Computed values

Within r2SCAN+rVV10, AgIn4AlSe8 [P-42m, #111] is found to have a mean on-site force constant Φii of Ag of 51 N/m, a mean on-site force constant Φii of In of 139 N/m, a mean on-site force constant Φii of Al of 164 N/m and a mean on-site force constant Φii of Se of 119 N/m.

Sr2PdSn2O8 [C2/m, #12] was studied in r2SCAN, where its mean on-site force constant Φii of Sr equals 123 N/m, its mean on-site force constant Φii of Pd equals 638 N/m, its mean on-site force constant Φii of Sn equals 413 N/m and its mean on-site force constant Φii of O equals 203 N/m.

Within r2SCAN+rVV10, Ag2S [P21212] is found to have a mean on-site force constant Φii of Ag of 74 N/m and a mean on-site force constant Φii of S of 103 N/m.

Within r2SCAN, AuCu3-type ScIn3 is found to have a mean on-site force constant Φii of Sc of 71 N/m and a mean on-site force constant Φii of In of 70 N/m.

Cu2HgSiTe2Se2 [Fmm2, #42] was studied in r2SCAN+rVV10, where its mean on-site force constant Φii of Cu equals 66 N/m, its mean on-site force constant Φii of Hg equals 63 N/m, its mean on-site force constant Φii of Si equals 193 N/m, its mean on-site force constant Φii of Te equals 142 N/m and its mean on-site force constant Φii of Se equals 126 N/m.

Ca2PdO4 [Pbam, #55] was studied in r2SCAN, where its mean on-site force constant Φii of Ca equals 159 N/m, its mean on-site force constant Φii of Pd equals 516 N/m and its mean on-site force constant Φii of O equals 182 N/m.

Within r2SCAN+U, Ca4NiO6 [R-3c] is found to have a mean on-site force constant Φii of Ca of 145 N/m, a mean on-site force constant Φii of Ni of 515 N/m and a mean on-site force constant Φii of O of 168 N/m.

Within r2SCAN, α-Sr2Cu(BO3)2 is found to have a mean on-site force constant Φii of Sr of 118 N/m, a mean on-site force constant Φii of Cu of 249 N/m, a mean on-site force constant Φii of B of 608 N/m and a mean on-site force constant Φii of O of 305 N/m.